Simulation summary

PBEsol predicts that the neutral point defect H_i in Sc2In2AlN5 (R3m) (supercell of 40 atoms) has a maximum displacement of a host atom from its unrelaxed position of 0.352 Å.

PBEsol predicts that Sr4SSe3 (R-3m) has an a of 4.344 Å and a lattice parameter c of 42.59 Å.

PBEsol gives the neutral point defect V_Cu in RuCuAl4 (R-3m) (supercell of 24 atoms) a mean outward NN displacement Δr around the defect of -0.007 Å and a maximum displacement of a host atom from its unrelaxed position of 0.015 Å.

PBE+D3(BJ) predicts that a nanosheet of Bi3Se4 (R-3m) (number of layers: 1) has a mean distance to the closest neighbouring atom of 2.904 Å, a distance between the outermost atomic planes of 10.04 Å and an a of 4.291 Å.

PBEsol+D3(BJ) gives Ga4Te2SeS (P3m1) (remark: doubtful: it includes the strain energy of another functional's geometry) a formation enthalpy of -0.39 eV per atom.

PBEsol gives ThRh2Si2 (I4/mmm) a DOS near EF (about ±0.2 eV) of 0.513 states/eV per atom.

optB88-vdW predicts that a CoAl6(001) slab (C2/m) (19.0 Å thick film) has a WF of 4.17 eV.

PBEsol gives Ni substituting for Zn in CdZnO2 (P3m1) (1 in 9) an a of 3.375 Å, a lattice parameter c of 5.633 Å, a doped-site bond distance d_avg, averaged over the 4 nearest neighbours of 1.948 Å and a volumetric strain based on volume per atom of -0.289 %.

MACE-MPA-0 (machine-learned potential) gives the point defect Hf_Ti (site 2 of 2) in WTi3C4 (R-3m) (on 1 of 12 sublattice sites) a substitution energy E_sub of 0.20 eV.

HSE06@PBE gives a SiSn(110) slab (F-43m) (slab thickness 8.5 Å, H-passivated) an ionization potential of 4.87 eV.

PBE predicts that Ta4N5 (I4/m) has an average volume per atom of 11.3 Å3/atom.

PET-OMat-S (machine-learned potential) predicts that the point defect B_Si (site 3 of 3) in Si3C (Imm2) (on 1 of 24 sublattice sites) has a substitution energy E_sub of 0.89 eV.